Simulation summary

MoCo4Pt in F-43m, +3% biaxial strain in the (001) plane
functional: DFT (PBEsol)
volume: 12.0 Å³ per atom